[rev-vdW-DF2] substitutional Zn on one Al site 5.7 Å below the Al-terminated NiAl(100) surface: height of Zn above the clean surface's top atoms = -5.73 Å, displacement of Zn from the lattice site = 0.00 Å, distance from Zn to the nearest Ni = 2.51 Å, distance from Zn to the nearest Al = 2.86 Å, Bader charge of Zn = 0.12 e, largest displacement of a host atom = 0.03 Å